Calculated properties

(001) Sr2TeF2 surface (I4/mmm) | r2SCAN | specific surface energy 0.66 J/m²
(001) Mg2Ru3Al2 surface (I4/mmm) | r2SCAN | specific surface energy 0.55 J/m²
GaAl2P3 (Cmc21), (100) surface | r2SCAN | specific surface energy 0.86 J/m²
(101) La2NiN surface (Cmcm), spin-restricted | r2SCAN | specific surface energy 0.75 J/m²
(111) Ti2RuIr2Ge2 surface (I-42d) | r2SCAN (remark: may be polar) | specific surface energy 2.21 J/m²
(010) RbAgZrTeS2 surface (P21/m) | r2SCAN | specific surface energy 0.35 J/m²
(106) Na3In2AlTe6 surface (I-42d) | r2SCAN+rVV10 (remark: perhaps lowered by a distortion) | specific surface energy 0.37 J/m²
Ca2Ag17 (R-3m), (10-10) surface | r2SCAN | specific surface energy 0.90 J/m²
(001) LiAg23RuSb7O32 surface (C2) | r2SCAN (remark: may be polar) | specific surface energy 0.78 J/m²
(013) FeCoSi surface (Pnma) | r2SCAN | specific surface energy 1.83 J/m²
(11-22) Ti3O surface (P6222) | r2SCAN | specific surface energy 2.20 J/m²
YPtAs (P63/mmc), (11-28) surface | r2SCAN | specific surface energy 1.11 J/m²
(0001) PbPa2O6 surface (P-31m) | r2SCAN | specific surface energy 0.23 J/m²
(010) wurtzstannite Cu2MnGeSe4 surface | r2SCAN | specific surface energy 0.21 J/m²
(111) CaTaO3 surface (Pnma) | r2SCAN | specific surface energy 1.13 J/m²
(001) ordered WTe1.5Se0.5 surface (Pm) | r2SCAN+rVV10 | specific surface energy 0.16 J/m²